Calculated properties

optB88-vdW//rev-vdW-DF2 run on reaction Hf(N(CH3)2)4(NH)* + H* → Hf(N(CH3)2)3(NH)* + HN(CH3)2* on Hf/N-terminated HfN(100) (remark: the same calculation in rev-vdW-DF2 missed its lab check; a much lower path may exist) finished: activation barrier from reactants adsorbed at infinite separation = 2.11 eV
r2SCAN+rVV10//rev-vdW-DF2 run on surface reaction SiH₄* + Br* → SiH₃* + HBr* on the Si-terminated Mo₅Si₃(110) surface (remark: the same calculation in rev-vdW-DF2 missed its lab check) finished: activation barrier from reactants adsorbed at infinite separation = 1.98 eV
rev-vdW-DF2 run on reaction MoH2Cp2* + O* → MoH2(Cp)* + cyclo[CH(O)CHCHCHCH]* on Mo(111) (remark: this method missed its lab check; an adsorbate's ring lies on the surface, and has nearly left its metal; the barrier may be far too high, as the path may not begin at the reactant's lowest pose; DFT didn't follow the whole path) finished: activation barrier from reactants adsorbed at infinite separation = 2.25 eV
rev-vdW-DF2 run on ZrI₄* + AlH₂* → AlH₂I* + ZrI₃* over Al-terminated ZrAl₃(110) in the D0_23 structure (remark: this method missed its lab check) finished: activation barrier from reactants adsorbed at infinite separation = 0.86 eV
rev-vdW-DF2 run on Langmuir–Hinshelwood step Co(tmeda)Cl₂* + SiH₃* → Co(tmeda)Cl* + SiH₃Cl* on Co/Si-terminated CoSi₂(110), tmeda: tetramethylethylenediamine (remark: this method missed its lab check; only an estimate, as no saddle converged; further bonds break past the saddle) finished: activation barrier from reactants adsorbed at infinite separation = 0.68 eV
rev-vdW-DF2 run on elementary step cyclo[C(CHCH₂)CHCHCHCH]* + O* -> cyclo[C(CHCH)CHCHCHCH]* + OH* on the Rh(100) surface (remark: this method missed its lab check) finished: activation barrier from reactants adsorbed at infinite separation = 1.22 eV
RPBE//rev-vdW-DF2 run on surface reaction NH* + O* → OH* + N* on the Ir(100) surface finished: activation barrier from reactants adsorbed at infinite separation = 0.43 eV
r2SCAN+rVV10//rev-vdW-DF2 run on H₂O* + Cl* → HCl* + OH* over Ru(0001) at an Cl precoverage of 5.9 per nm², lateral cell area: 1.02 nm² (remark: the same calculation in rev-vdW-DF2 missed its lab check on clean surfaces' barriers) finished: activation barrier from reactants adsorbed at infinite separation = 1.53 eV, activation energy of the reverse reaction from the separately adsorbed products = 0.23 eV
rev-vdW-DF2 run on reaction of adsorbed AlH₃ with adsorbed CuI to form adsorbed AlH₃I and an adsorbed copper atom on Al/Cu-terminated θ-CuAl₂(101) (remark: this method missed its lab check; further bonds break past the saddle) finished: activation barrier from reactants adsorbed at infinite separation = 0.29 eV
RPBE//rev-vdW-DF2 run on reaction Ni(CH3CH(CH2)CH3)Cl* + H* → NiCl* + CH3CH(CH3)CH3* on Al-terminated NiAl(100) finished: activation barrier from reactants adsorbed at infinite separation = 0.73 eV
RPBE//rev-vdW-DF2 run on Al(CH₃CH(CH₂)CH₃)3 + RuCl₄ → Al(CH₃CH(CH₂)CH₃)3Cl + RuCl₃ (all species adsorbed, RuAl(110), Al/Ru termination) (remark: only an estimate, as no saddle converged; further bonds break past the saddle) finished: activation barrier from reactants adsorbed at infinite separation = 1.64 eV
RPBE//rev-vdW-DF2 run on reaction Ti(N(CH3)2)2Cl2* + SiCl3* → Ti(N(CH3)2)2Cl* + SiCl4* on Si/Ti-terminated C54-TiSi2(131) (axes a < b < c) (remark: close to its periodic image, so may depend on the cell's size; only an estimate, as no saddle converged; further bonds break past the saddle) finished: activation barrier from reactants adsorbed at infinite separation = 1.23 eV
rev-vdW-DF2 run on surface reaction MoF₆* + SiH₃* → MoF₅* + SiH₃F* on the mixed Mo/Si-terminated (110) surface of tetragonal MoSi₂ (remark: this method missed its lab check; only an estimate, as no saddle converged) finished: activation barrier from reactants adsorbed at infinite separation = 0.10 eV
rev-vdW-DF2 run on CHCHCHCCH* + O* → CHCCHCHC* + OH* step on the (111) surface of Cu (remark: this method missed its lab check) finished: activation barrier from reactants adsorbed at infinite separation = 0.98 eV
RPBE//rev-vdW-DF2 run on reaction TaCp2* + H* → Ta(Cp)* + CpH* on N-terminated ε-TaN(10-11) (remark: the barrier may be far too high, as the path may not begin at the reactant's lowest pose) finished: activation barrier from reactants adsorbed at infinite separation = 3.34 eV
optB88-vdW//rev-vdW-DF2 run on reaction SiH₄* + Br* → SiH₃* + HBr* on Si-terminated NbSi₂(101̄2) precovered with 6.5 Br per nm², lateral cell area: 1.53 nm² (remark: the same calculation in rev-vdW-DF2 missed its lab check on clean surfaces' barriers; the surface itself rearranges; the barrier may be too high, as the path starts above the reactants' lowest state; the layer rearranges into a higher form than its reference, and a lower one may exist) finished: activation barrier from reactants adsorbed at infinite separation = 2.20 eV, activation energy of the reverse reaction from the separately adsorbed products = 1.54 eV
optB88-vdW//rev-vdW-DF2 run on reaction Ni(acac)* + H* → Ni* + Hacac* on Al-terminated Ni2Al3(10-11), Hacac: acetylacetone (enol), acac: acetylacetonate (remark: the same calculation in rev-vdW-DF2 missed its lab check; the barrier may be far too high, as the path may not begin at the reactant's lowest pose; only an estimate, as no saddle converged) finished: activation barrier from reactants adsorbed at infinite separation = 2.11 eV
rev-vdW-DF2 run on reaction HfCpCl3* + SiH3* → HfCpCl2* + SiH3Cl* on Si-terminated HfSi(210) (axes b < c < a) (remark: this method missed its lab check) finished: activation barrier from reactants adsorbed at infinite separation = 0.79 eV
rev-vdW-DF2 run on acac(ads) + N₂H₄(ads) → Hacac(ads) + NH₂NH(ads) on Pt(111), Hacac: acetylacetone (enol), acac: acetylacetonate (remark: this method missed its lab check; a lower minimum lies just before the saddle) finished: activation barrier from reactants adsorbed at infinite separation = 0.13 eV